Compound  Symmetry  Method  Remark  Result
GaAl4N2Sb3  #119  DFT (PBEsol)  doubtful: the cell is unstable against strain in DFT  elastic modulus C11 28.82 GPa; elastic modulus C12 131.7 GPa; elastic modulus C13 89.11 GPa; elastic modulus C33 84.34 GPa; elastic modulus C44 21.07 GPa
LaBiCu2O2Te2  P4mm  DFT (PBEsol)  -  elastic modulus C11 142.9 GPa; elastic modulus C12 48.31 GPa; elastic modulus C13 53.75 GPa; elastic modulus C33 87.65 GPa; elastic modulus C44 -6.63 GPa
ordered Na0.5K0.5H  #160  DFT-LDA  doubtful: the cell is unstable against strain in DFT  elastic modulus C11 35.40 GPa; elastic modulus C12 13.82 GPa; elastic modulus C13 3.24 GPa; elastic modulus C33 68.37 GPa; elastic modulus C44 -6.37 GPa
Y2ScSi6  #191  HSE06 hybrid DFT  -  elastic modulus C11 118.2 GPa; elastic modulus C12 130.2 GPa; elastic modulus C13 50.74 GPa; elastic modulus C33 146.3 GPa; elastic modulus C44 46.57 GPa
LaZr2NbO8  I-4  SevenNet-0+D3(BJ) (machine-learned potential)  doubtful: the cell is unstable against strain in DFT  elastic modulus C11 242.6 GPa; elastic modulus C12 88.72 GPa; elastic modulus C13 95.25 GPa; elastic modulus C33 229.8 GPa; elastic modulus C44 11.95 GPa
Pd3GeSi2  #123  PET-MAD-S 1.6 (machine-learned potential)  -  elastic modulus C11 154.8 GPa; elastic modulus C12 107.1 GPa; elastic modulus C13 108.3 GPa; elastic modulus C33 173.2 GPa; elastic modulus C44 -0.55 GPa
ScNbO4  #88  MACE-MPA-0 (machine-learned potential)  doubtful: the cell is unstable against strain in DFT  elastic modulus C11 302.0 GPa; elastic modulus C12 134.8 GPa; elastic modulus C13 63.04 GPa; elastic modulus C33 184.4 GPa; elastic modulus C44 -4.40 GPa
Ag2ZrTeO6  R3  DFT (PBEsol)  doubtful: the cell is unstable against strain in DFT  elastic modulus C11 185.7 GPa; elastic modulus C12 129.7 GPa; elastic modulus C13 67.40 GPa; elastic modulus C33 80.36 GPa; elastic modulus C44 -5.16 GPa
Cs2LiSb  #216  HSE06 hybrid DFT  doubtful: the cell is unstable against strain in DFT  elastic modulus C11 25.54 GPa; elastic modulus C12 10.32 GPa; elastic modulus C44 -34.65 GPa
ordered MgS0.8Te0.2  #160  MACE-MPA-0+D3(BJ) (machine-learned potential)  -  elastic modulus C11 70.80 GPa; elastic modulus C12 41.70 GPa; elastic modulus C13 37.26 GPa; elastic modulus C33 85.40 GPa; elastic modulus C44 -8.16 GPa
CaLa2Au  #166  PET-OMat-S (machine-learned potential)  -  elastic modulus C11 25.25 GPa; elastic modulus C12 7.32 GPa; elastic modulus C13 17.27 GPa; elastic modulus C33 40.21 GPa; elastic modulus C44 10.85 GPa
Mg4HfGeO8  #216  PET-OMat-S (machine-learned potential)  -  elastic modulus C11 189.4 GPa; elastic modulus C12 112.1 GPa; elastic modulus C44 -25.30 GPa
Rb2Ba2AsSb  #99  PET-MAD-S 1.6 (machine-learned potential)  -  elastic modulus C11 28.36 GPa; elastic modulus C12 1.81 GPa; elastic modulus C13 10.92 GPa; elastic modulus C33 26.00 GPa; elastic modulus C44 0.14 GPa
ordered NiSe0.25Te0.75  #160  PET-OMat-S (machine-learned potential)  -  elastic modulus C11 75.43 GPa; elastic modulus C12 78.89 GPa; elastic modulus C13 62.58 GPa; elastic modulus C33 96.71 GPa; elastic modulus C44 -8.09 GPa
ZrAuCuSn  F-43m  MACE-MPA-0 (machine-learned potential)  doubtful: the cell is unstable against strain in DFT  elastic modulus C11 104.5 GPa; elastic modulus C12 109.0 GPa; elastic modulus C44 21.90 GPa
Ba2PdGa  R3m  SevenNet-l3i5 (machine-learned potential)  -  elastic modulus C11 27.07 GPa; elastic modulus C12 13.56 GPa; elastic modulus C13 0.12 GPa; elastic modulus C33 0.11 GPa; elastic modulus C44 0.00 GPa
MgWO4  #88  DFT (PBEsol)  doubtful: the cell is unstable against strain in DFT  elastic modulus C11 143.9 GPa; elastic modulus C12 96.14 GPa; elastic modulus C13 79.96 GPa; elastic modulus C33 138.0 GPa; elastic modulus C44 4.46 GPa
BiSeO  #139  r2SCAN meta-GGA  -  elastic modulus C11 135.2 GPa; elastic modulus C12 75.82 GPa; elastic modulus C13 41.73 GPa; elastic modulus C33 120.1 GPa; elastic modulus C44 -1.89 GPa
Ca2SiTe4  I-42m  DFT-LDA  doubtful: the cell is unstable against strain in DFT  elastic modulus C11 30.82 GPa; elastic modulus C12 7.55 GPa; elastic modulus C13 5.50 GPa; elastic modulus C33 10.91 GPa; elastic modulus C44 -5.99 GPa
LaTaAs  P4/nmm  HSE06 hybrid DFT  -  elastic modulus C11 129.6 GPa; elastic modulus C12 145.5 GPa; elastic modulus C13 51.62 GPa; elastic modulus C33 125.2 GPa; elastic modulus C44 55.35 GPa
CaPt2P4  #139  DFT (PBEsol)  doubtful: the cell is unstable against strain in DFT  elastic modulus C11 211.9 GPa; elastic modulus C12 69.07 GPa; elastic modulus C13 92.79 GPa; elastic modulus C33 176.2 GPa; elastic modulus C44 -13.81 GPa
LiZrRuSb  F-43m  SevenNet-0+D3(BJ) (machine-learned potential)  -  elastic modulus C11 123.1 GPa; elastic modulus C12 137.8 GPa; elastic modulus C44 42.64 GPa
PdIn2  R-3m  r2SCAN meta-GGA  doubtful: the cell is unstable against strain in DFT  elastic modulus C11 66.56 GPa; elastic modulus C12 60.24 GPa; elastic modulus C13 62.94 GPa; elastic modulus C33 129.9 GPa; elastic modulus C44 -20.23 GPa
CsNaLiAs  #160  PET-OMAD-S+D3(BJ) (machine-learned potential)  -  elastic modulus C11 42.53 GPa; elastic modulus C12 6.51 GPa; elastic modulus C13 5.56 GPa; elastic modulus C33 28.09 GPa; elastic modulus C44 -0.15 GPa